Calculated properties

- RbTlO (P4/nmm, No. 129), (100) facet, 12.7 Å film: LAK (remark: doubtful: it includes the strain energy of another functional's geometry) surface formation energy 0.29 J/m²